Simulation summary

According to optB88-vdW, rhombohedral LiIn4I5 (No. 166) has a calculated direct band gap of 1.479 eV.